Calculated properties

Sc3AlN4 in Pm-3m, -0.75% uniaxial strain along [001] | DFT (PBEsol) | strain energy: 0.756 meV/atom | uniaxial stress (tension positive): -2.900 GPa
copper zinc tin sulfide in I-42m, uniaxially strained by +0.75% along [100] | PET-OMat-S (machine-learned potential) | strain energy: 0.182 meV/atom | uniaxial stress (tension positive): 0.376 GPa
In3GaAl2N6 in P3m1, +2.4% biaxial strain parallel to (0001) | r2SCAN+D3(BJ)-ATM | strain energy: 14.45 meV/atom | average in-plane stress (tensile positive): 7.149 GPa
ordered In0.4Al0.6N in R3m, +2% biaxial strain parallel to (0001) | SevenNet-0+D3(BJ) (machine-learned potential) | strain energy: 10.98 meV/atom | average in-plane stress (tensile positive): 6.853 GPa
K2SeI4 in I4/mmm, +2.25% shear, axes [001] and [110] | r2SCAN meta-GGA | strain energy: 0.251 meV/atom | τ: 0.082 GPa
zircon-type hafnium orthosilicate, +1% biaxial strain parallel to (100) | DFT-LDA | strain energy: 3.620 meV/atom | average in-plane stress (tensile positive): 5.640 GPa
CuZnAs in P63mc, +2.4% biaxial strain parallel to (11-20) | HSE06 hybrid DFT | strain energy: 6.948 meV/atom | average in-plane stress (tensile positive): 2.427 GPa
CuAu-type In0.5Ga0.5P, uniaxially strained by -0.5% along [001] | rVV10 | strain energy: 0.136 meV/atom | uniaxial stress (tension positive): -0.341 GPa
Hf3Si2 in P4/mbm, -2% biaxial strain parallel to (110) | MACE-MPA-0 (machine-learned potential) | strain energy: 13.05 meV/atom | average in-plane stress (tensile positive): -6.131 GPa
Se2S in C2, +1% biaxial strain in the (010) plane | r2SCAN+D3(BJ) (remark: doubtful: it relaxed to a cell whose proportions differ from the given one's by over 8%) | strain energy: 0.983 meV/atom | average in-plane stress (tensile positive): 0.591 GPa
ScIn2AlN4 in R-3m, +3.6% biaxial strain parallel to (0001) | DFT-LDA | strain energy: 39.11 meV/atom | average in-plane stress (tensile positive): 15.24 GPa
CsCaP in P4/nmm, -0.5% biaxial strain parallel to (001) | BEEF-vdW | strain energy: 0.268 meV/atom | average in-plane stress (tensile positive): -0.218 GPa
BeCdSi2As4 in I-4, uniaxially strained by -2.25% along [001] | DFT (PBEsol) | strain energy: 2.511 meV/atom | uniaxial stress (tension positive): -1.648 GPa
SrTa2S5O in Cm, uniaxially strained by -1% along [001] | SevenNet-l3i5 (machine-learned potential) | strain energy: 0.235 meV/atom | uniaxial stress (tension positive): -0.323 GPa
anatase titania, +1.5% shear, axes [100] and [001] | r2SCAN meta-GGA | strain energy: 0.405 meV/atom | τ: 0.759 GPa
TiNiSi4 in R-3m, uniaxially strained by -1.5% along [11-20] | PET-OMat-S (machine-learned potential) | strain energy: 1.304 meV/atom | uniaxial stress (tension positive): -1.946 GPa